Computed values

With DFT-r2SCAN, we obtain for Ge1 O3 Sn1 in R-3c a V/N of 12.5 Å^3/atom.

With r2SCAN+rVV10, we obtain for Sr2AgCuS4 in C2/m (remark: doubtful: it includes the strain energy of another functional's geometry) a formation energy per atom of -1.24 eV atom⁻¹.

Calculations on O1 Rb2 Se2 Zn2 in C2/m with TASK yield a theoretical band gap of 3.84 eV.

With vdW-DF3-opt2, we obtain for As1 Bi1 Ca1 Mg1 Sr1 in Cmc2_1 a formation energy per atom of -0.98 eV atom⁻¹.

With PET-OMat-S (machine-learned potential), we obtain for Be5 Pt1 in F-43m (under biaxial strain of -2.4% in the (001) plane) an energy relative to the unstrained structure of 14.64 meV per atom and an average in-plane stress (σxx + σyy)/2 (tensile > 0) of -11.51 GPa.

Calculations on LiLa2RuO6 in C2/m with TASK (remark: not the ground state; doubtful) yield a CBM effective mass of 1.38 m_e.

With PET-MAD-S 1.6 (machine-learned potential), we obtain for Hg3 Mg2 Se3 Te3 Zn1 in Cm a lowest optical-branch frequency at the BZ center (negative for an imaginary mode) of 26.95 1/cm.

Calculations on Cu1 Ru2 in I4/mmm with HISS yield a V/N of 12.8 Å^3/atom.

With LAK, we obtain for PbRuTeO6 in P312 a CBM effective mass of 2.02 m_e.

Calculations on InGa2AlSb4 in Amm2 (-3% biaxial strain in the (100) plane, other dimensions held) with MS-B86bl yield a theoretical lowest direct bandgap of 0.368 eV.

Calculations on Na2TlBiI3Br3 in P1 with DFT-r2SCAN yield a V/N of 38.3 Å^3/atom.

With DFT-r2SCAN, we obtain for Ba2 O1 Rb1 Sb1 in P4/mmm a CBM effective mass of 0.18 m_e.

With DFT-PBEsol, we obtain for Ba2 O5 Rb1 Ta1 in Immm (under biaxial strain of +0.8% in the (010) plane) a V/N of 17.6 Å^3/atom.

With vdW-DF2, we obtain for Po1 Se8 Te3 in P2/m a formation energy per atom of 0.02 eV atom⁻¹.

Calculations on Cu1 Ru4 Ti3 in R-3m with DFT-r2SCAN yield a basal-plane resistivity due to electron-phonon scattering at 300 K of 25.68 μΩ cm, a phonon-induced electrical resistivity in the c direction at 300 K of 30.83 μΩ cm, an EPC constant λ of 0.419 and a 300 K electron mean free path of 6.593 nm.

With DFT-r2SCAN, we obtain for MgTe in F-43m a Tr(κL)/3 at 300 K of 18.48 W/m·K and a Tr(κL)/3 at 300 K with zero isotopic mass variance of 19.61 W/m·K.

With DFT-PBEsol, we obtain for As2 Bi2 Ga1 In3 in Pmm2 a GH of 19.15 GPa, a Hill Young's modulus EH of 50.36 GPa, a Voigt-Reuss-Hill Poisson ratio ν_VRH of 0.315, a vL (polycrystal) of 3.298 km/s, a polycrystalline transverse sound velocity of 1.714 km/s and a Debye characteristic temperature from elastic data of 181.3 K.

Calculations on fluorite-type nickel disilicide with DFT-r2SCAN yield a lowest optical-branch frequency at the BZ center (negative for an imaginary mode) of 317.3 1/cm, an EPC constant λ of 0.275 and a 300 K electron mean free path of 13.96 nm.

Calculations on Ag3 F7 Hf1 in Cm with DFT-HSE06 (remark: without LO-TO splitting) yield a maximum zone-center phonon frequency (no LO-TO splitting) of 549 1/cm.

Calculations on Ba1 H1 O2 V1 in P4/mmm with DFT-HSE06 (remark: without LO-TO splitting) yield a maximum zone-center phonon frequency (no LO-TO splitting) of 1017 1/cm.

With PET-OMat-S (machine-learned potential), we obtain for Ti3Co2Ir3 in P-62m a compression modulus of 208 GPa.

With rev-vdW-DF2, we obtain for Ca1 N2 Sn2 in R-3m a theoretical band gap of 1.07 eV.

With r2SCAN+SOC, we obtain for Zn3CdSb4P4 in P1 a formation energy per atom of -0.04 eV atom⁻¹.

With rev-vdW-DF2, we obtain for α-iron disilicide ((001) in-plane biaxial strain of -2.4%, no out-of-plane cell relaxation) a mean density of states in a window of roughly ±0.2 eV centred on EF of 0.370 states/eV per atom, an average Fermi velocity of 2.744 10⁵ m/s, an energy relative to the unstrained structure of 19.78 meV per atom and an average in-plane stress (σxx + σyy)/2 (tensile > 0) of -11.21 GPa.